## Ca3Np2PuN6 [C2/m]
DFT (r2SCAN) results
5f orbital population per Pu atom (occupied states): 5.0
centroid of the occupied Pu 5f PDOS (E<sub>F</sub> = 0): -1.50 eV
2p orbital population per N atom (occupied states): 4.1
centroid of the occupied N 2p PDOS (E<sub>F</sub> = 0): -2.96 eV

## vanadyl arsenate [No. 62]
DFT (r2SCAN) results
2p orbital population per O atom (occupied states): 4.8
occupied O 2p band centre relative to the VBM: -2.50 eV